Simulation summary

Si substituting for As in SrAg4AsSb (R3m) (1 in 4) was studied in PBEsol, where its substitution energy E_sub equals 0.69 eV.

Cl substituting for S (site 3 of 3) in a sheet of Hf3TaS3Se5 (11.1% Cl) was studied in PBE (remark: doubtful: the cells may differ in a second way, such as a distortion that only some of them made, so their differences needn't come from the stated change), where its near-Fermi-level density of states (DOS, window half-width ≈ 0.4 eV) equals 0.254 states/eV per atom.

Within LDA+U, O'3-NaNiO2 (C2/m, No. 12) is found to have a net magnetization of 0.25 Bohr magnetons per atom.

Within PBEsol, a neutral Si vacancy (next to 4 Ge, 1 Si and 5 W) in W3Ge2Si4 (Fmm2) (27-atom cell, from the pure elements) is found to have an E_form of 2.21 eV.

Titanium-site cadmium (Cd(Ti)) in α-Cl3Ti (R-3, No. 148) (with 25% cadmium) was studied in PBEsol, where its net μ_spin per cell equals 1.926 μB and its largest local spin magnetic moment μ_spin equals 0.855 μB.

Co3Cu (Pm-3m) was studied in TPSS, where its calculated bandgap energy equals 0.00 eV.

A neutral missing sodium atom (V(Na)) in cubic Cu2Na (Fd-3m, No. 227) (48-atom host supercell, Cu-rich regime) was studied in PET-MAD-S 1.6 (machine-learned potential), where its E_form equals 1.38 eV.

Oxygen-site nitrogen (N(O)) (site 2 of 3) in monoclinic O3W (P21/c, No. 14) (with 4.17% nitrogen) was studied in PBEsol, where its net μ_spin per cell equals 1 μB and its largest local spin magnetic moment μ_spin equals 0.243 μB.